Compound  Symmetry  Case  Functional  Result
Sn$_5$C$_3$  P-43m, No. 215  -  optB88-vdW  density of states within about 0.4 eV of the Fermi level 0.187 states/eV per atom
Al2Au  I4/mcm  neutral Al-on-Au antisite, 24-atom cell  PBE+D3  density of states within about 0.4 eV of the Fermi level 0.311 states/eV per atom
hexagonal CuO  #186  boron at the copper position (site 3 of 3), 1 of 18 replaced  AM05  density of states within about 0.4 eV of the Fermi level 1.017 states/eV per atom; spin polarisation near the Fermi level -8.78 %; net spin moment of the cell 3.418 μB; largest spin moment on one atom 0.242 μB
SrHfRu2Si2  P4mm  -  DFT (r2SCAN)  density of states within about 0.4 eV of the Fermi level 0.604 states/eV per atom
alpha′-Ag$_3$In  -  $\mathrm{Cd_{Ag}}$, 1 out of 24  r²SCAN+SOC  density of states within about 0.4 eV of the Fermi level 0.287 states/eV per atom
L12 NiPt$_3$  -  $\mathrm{Ru_{Ni}}$, 1 out of 8  DFT (r2SCAN)  density of states within about 0.4 eV of the Fermi level 1.140 states/eV per atom; spin polarisation near the Fermi level -34.48 %; largest spin moment on one atom 1.650 μB
W$_2$GeSiO$_8$  Cmmm, No. 65  $\mathrm{N_{O}}$ (next to 1 Si), with 6.25% nitrogen  DFT-PBE  density of states within about 0.4 eV of the Fermi level 0.146 states/eV per atom
Nb$_5$CrGa$_2$  P-4m2, No. 115  -  RPBE  density of states within about 0.4 eV of the Fermi level 1.090 states/eV per atom; spin polarisation near the Fermi level -17.07 %; largest spin moment on one atom 1.471 μB